Compound  Space group  Method  Result
YThB5  Pnma  r2SCAN, quasi-harmonic to first order  mean linear thermal expansion coefficient at 300 K from r2SCAN 5.8 ppm/°C; average linear thermal expansion coefficient from 300 to 1000 K calculated with r2SCAN 7.5 ppm/°C; mode-averaged Grüneisen parameter at 300 K calculated with the r²SCAN functional 1.12; (∂P/∂T)_V at 300 K (r2SCAN) 2.36 MPa/K
CaMnB4 (101)  Pbam  r2SCAN meta-GGA  surface energy 2.14 J/m²